First-principles data

Pb3Sn3Te5Se [C2/m] | DFT (PBEsol) | PbSnTe2–PbSnSe2 mixing energy (P-3m1 endmembers as reference): 6.399 meV per atom